[r²SCAN] Mo2VSe2Te4 in P3m1, No. 156 (remark: doubtful: the moment doesn't fit the electron count, so bands are partly filled on this k-mesh): maximum site-projected spin moment = 1.267 Bohr magnetons
[HSE06] Rb2VF2Br4 in I4/mmm, (100) surface, 11.2 Å film: maximum site-projected spin moment = 0.755 Bohr magnetons
[HISS] (010) TlFeBr3 surface in Pnma, No. 62, 5.7-Å-thick slab: maximum site-projected spin moment = 3.734 Bohr magnetons
[HSE06] ordered MnBr0.5I2.5 in Amm2, No. 38: maximum site-projected spin moment = 4.256 Bohr magnetons
[r²SCAN] BaCaMnTe3 in Cmcm, No. 63 (remark: not the ground state): maximum site-projected spin moment = 4.457 Bohr magnetons
[r²SCAN] CaNi2P2O8 in R-3, No. 148: maximum site-projected spin moment = 1.699 Bohr magnetons
[GGA-PBEsol] RbTbS2 in R-3m, No. 166: maximum site-projected spin moment = 5.865 Bohr magnetons
[HSE06] LuVO3 in Pnma, (100) surface, 11.1 Å film (remark: doubtful: the result may have an error that comes from the set-up or the analysis): maximum site-projected spin moment = 1.620 Bohr magnetons
[HSE06] HfNb2Cr2N5 in R3m, No. 160, substitutional Mo impurity at the Cr site (site 1 of 2), 1 in every 8 substituted: maximum site-projected spin moment = 2.532 Bohr magnetons
[GGA-PBEsol] Ruddlesden–Popper Ca3Mn2O7 in Cmc21, No. 36 (remark: not the ground state): maximum site-projected spin moment = 2.456 Bohr magnetons
[r²SCAN] (001) CrBr2 surface in P42/mnm, No. 136, 3.7-Å-thick slab: maximum site-projected spin moment = 3.570 Bohr magnetons
[HSE06] (010) SrAgCrTe3 surface in P21/m, No. 11, 6.3-Å-thick slab: maximum site-projected spin moment = 3.708 Bohr magnetons